We ran r²SCAN on Ca2In3Ga2 (space group C2/m) and found that its abs. cross section per particle volume (small sphere in water, 400–700 nm) is 14 μm²/μm³ and its abs. cross section per particle volume (small sphere in water, 700–1350 nm) is 3.7 μm²/μm³.